shorted MIM capacitor with a wurtzite Al₀.₆₇Sc₀.₃₃N(0001) dielectric and Pt(111) electrodes, 8 cation planes thick, ordered alloy with zigzag chains of the rarer cation, fcc Pt strained to fit the film, single domain, with 1 N added for each outermost cation at its top interface, polarized away from the top interface, planes counted from the interface that the polarization points away from; r2SCAN+rVV10 (remark: not checked against measurements; an interface reacted); average cation charge from Bader analysis in cation layer 1: 2.21 e; average cation charge from Bader analysis in cation layer 2: 2.24 e; average cation charge from Bader analysis in cation layer 3: 2.23 e; average cation charge from Bader analysis in cation layer 4: 2.23 e; average cation charge from Bader analysis in cation layer 5: 2.23 e; average cation charge from Bader analysis in cation layer 6: 2.23 e
reaction SiN(CH3)2* → N(CH3)2* + Si* on Si-terminated C49-TiSi2(021) (axes a < c < b); RPBE//rev-vdW-DF2; activation energy (E_a) relative to the adsorbed reactant state: 0.84 eV